- Ru4Si3Ge (R3): N12 (remark: doubtful: it includes the strain energy of another functional's geometry) energy of mixing from RuSi and RuGe in the P213 structure 7.515 meV/atom